At the LAK on r2SCAN geometries level, a Zn atom (bonded to 5 O; 3.73 Å from the defect) at an O vacancy holding one H (charge -1; as H on metal; the missing O was bonded to 2 In and 2 Zn; nearest metals Zn at 1.7 Å, Zn at 2.0 Å, In at 2.3 Å, In at 2.4 Å and Ga at 3.5 Å) in amorphous oxide with a metal composition of In:Ga:Zn = 5:1:3 (remark: such values missed their lab check; a learned potential made the glass; it may ionize in a larger cell; metals trap two of the electrons, and in HSE06 such forms are almost never as stable as charge +1) shows a ⁶⁷Zn quadrupole coupling C_Q (eQV_zz/h) of 19.1 MHz.

According to HSE06 on r2SCAN geometries, a Zn atom (bonded to 3 O; 3.62 Å from the defect) at an O vacancy (charge +2; the missing O was bonded to 4 Zn; nearest metals Zn at 1.6 Å, Zn at 1.9 Å, Zn at 2.2 Å, Zn at 2.5 Å and Zn at 3.1 Å) in amorphous gallium zinc oxide with an atomic Ga:Zn ratio of 1:5 (remark: such values missed their lab check; a learned potential made the glass; includes a lasting rearrangement of the glass) has a ⁶⁷Zn quadrupole coupling C_Q (eQV_zz/h) of 54.8 MHz.

According to HSE06 on r2SCAN geometries, a Zn atom (bonded to 5 O at 1.99 to 2.13 Å) in amorphous gallium zinc oxide with an atomic Ga:Zn ratio of 1:2 (no defects, quench #3) (remark: such values missed their lab check; a learned potential made the glass) has a ⁶⁷Zn quadrupole coupling C_Q (eQV_zz/h) of -10.7 MHz.

According to r2SCAN, a Zn atom (bonded to 4 O; 3.48 Å from the defect) at an O vacancy holding one H (charge -1; as H on metal; the missing O was bonded to 3 Ga; nearest metals Ga at 1.2 Å, Ga at 1.8 Å, Ga at 2.8 Å, Ga at 2.9 Å and Zn at 3.5 Å) in amorphous Ga-Zn oxide (Ga:Zn = 2:1) (remark: such values missed their lab check; a learned potential made the glass; metals trap two of the electrons) has a ⁶⁷Zn quadrupole coupling C_Q (eQV_zz/h) of 24.0 MHz and a quadrupolar asymmetry parameter ηQ of 0.80.